Compound, Space group, Case, Functional, Calculated minimum vertical band gap [eV], experimental value
cubic SbNa₃, #225, "(110) facet, 10.7 Å film", HSE06@PBE, 0.760, "SbNa3 (hexagonal, P63/mmc): band gap 1.1 eV (n-type photocathode)"